Simulation summary

DFT (PBEsol) gives NaLiPtH₄ [I4̄m2, #119] a mean electron effective mass of 0.54 m_e.

LAK predicts that a neutral Y-on-Sc antisite (site 1 of 3) in YSc2N3 [P2/m] (24-atom cell) has a theoretical widest gap near the Fermi level of 0.606 eV and a theoretical gap between filled and empty levels of 0.606 eV.

SevenNet-0+D3(BJ) (machine-learned potential) gives Mo₄S₃Se₂Te₃ [Cm, #8] a formation energy of -0.68 eV/atom.

HSE06 hybrid DFT gives the (0001) facet of low quartz (SiO₂) (9.1 Å slab) an electron affinity of 4.10 eV. When SiO2 (phase not stated) is measured, the electron affinity is 0.9 eV.

DFT (PBEsol) predicts that ScVB₂ [P2₁/m, #11] has a lattice constant a of 4.608 Å, a lattice constant b of 3.050 Å, a lattice constant c of 6.110 Å, a density of 4.556 g/cm³, a mean distance to the nearest neighbour of 2.063 Å and a β of the conventional cell of 93.93 °.

DFT (PBE) predicts that the (010) surface of YHfCoNi [Pmc21] (5.1 Å film) has a mean distance to the nearest neighbour of 2.486 Å, a distance between the film's outermost nuclei of 4.172 Å and a shortest distance between two atoms of 2.341 Å.

DFT (PBE) predicts that a neutral W vacancy (site 2 of 2) in ordered W₀.₇₅Mo₀.₂₅Si₂ [Cmmm, #65] (simulation box of 36 atoms) has a density of states within about 0.4 eV of the Fermi level of 0.135 states/eV per atom.

PBE+D3(BJ) gives a neutral Si vacancy (site 1 of 2) in SiP₂ [Pbam, #55] (simulation box of 48 atoms) a mean outward shift of the defect site's first shell of neighbours of -0.283 Å and a largest shift of a host atom of 1.197 Å.

DFT (PBE) gives a (1 1 0)-oriented cubic BAs surface (5.1 Å slab) a work function of 5.49 eV.

DFT (PBEsol) gives a neutral O vacancy in rock-salt NiO (O-rich limit, 32-atom supercell) (remark: doubtful) a formation energy of 1.59 eV.

HSE06 hybrid DFT predicts that a neutral S interstitial in ZrTiS4 [P21/m] (24-atom cell) has a theoretical widest gap near the Fermi level of 1.175 eV and a theoretical gap between filled and empty levels of 1.175 eV.

HSE06@PBE gives a (112̄0)-oriented RbLuOS surface [R3m, #160] (3.7 Å slab) an electron affinity of 1.79 eV.